DFT results

vdW-DF-cx run on Pb4Sb2S5Te2 (R-3m, No. 166) finished: calculated lowest direct band-gap energy E_dir = 0.256 eV
r2SCAN run on SnSi7 (P3m1, No. 156), at the lattice parameters of GeSi7 finished: mean nearest-neighbour (NN) spacing = 2.334 angstrom, average Sn-site bond length (4 nearest neighbors) = 2.475 angstrom
PBEsol run on Li2ClBr (P3m1, No. 156), +1% biaxial strain parallel to (0001) (remark: without LO-TO splitting) finished: highest-frequency Γ mode without LO–TO splitting = 360 cm-1
LDA (VWN) run on Al3FeLa2 (R-3m, No. 166) finished: calculated band-gap energy = 0.00 eV
r2SCAN run on In2CdMg2SiO8 (Cm, No. 8), +0.8% biaxial strain parallel to (001) finished: CBM effective mass = 0.30 m_e
PET-OMat-S (machine-learned potential) run on AgCo2 (P-3m1), on the lattice of RhCo2 finished: frequency of the lowest Γ-point optical mode (negative values denote imaginary frequencies) = 95.13 cm-1
PBEsol run on GeSnO4 (Pmn21, No. 31) finished: mean atomic volume = 10.8 Å^3/atom
LDA run on cadmium metastannate (C2/m, No. 12) finished: CBM effective mass = 0.14 m_e